vdW-DF gives a neutral Se-on-Sn antisite in Ag3SnSe3 (R-3) (28-atom cell, from the pure elements) (remark: doubtful: it includes the strain energy of another functional's geometry) a formation energy of 1.65 eV.